Calculated properties

Formula  Symmetry  Case  Theory  Result
(0001)-oriented MgTa$_2$B$_6$ surface  P6/mmm  slab: large  r²SCAN  adsorption energy of H by r2SCAN -0.70 eV; adsorption energy of N by r2SCAN 0.27 eV; adsorption energy of H less that of N by r2SCAN -0.98 eV
(0001)-oriented Pt$_2$B surface  P6$_3$/mmc  slab: large  r²SCAN  adsorption energy of H by r2SCAN -0.58 eV; adsorption energy of CH3 by r2SCAN 0.22 eV; adsorption energy of H less that of CH3 by r2SCAN -0.79 eV